| compound | system | functional | remark | ¹⁷O quadrupole coupling C_Q (eQV_zz/h) [MHz] |
|---|---|---|---|---|
| low-density amorphous InGaZnO4 (4.75 g/cm³) | O atom (bonded to 2 In and 2 Zn at 2.01 to 2.18 Å), sample 8, generated by quenching, no defect introduced | r2SCAN with semicore states | such values missed their lab check; a learned potential made the glass | 2.40 |